DFT results

W₂Nb₂S₅Te₂Se [Pm, monoclinic] by r2SCAN+D3(BJ) -> E_f -0.9 eV/atom